First-principles data

Q: What does r2SCAN ΔSCF give for amorphous Ga-Zn oxide (Ga:Zn = 5:1) (defect-free, quenched sample 8) (remark: such values missed their lab check; a learned potential made the glass)?
A: The Δ(ΔBE) vs. crystalline β-Ga2O3 (mean O 1s BE minus mean Ga 2p BE) is -0.09 eV and the avg. O 1s − Zn 2p BE separation shift (sample minus ZnO crystal) is -0.03 eV.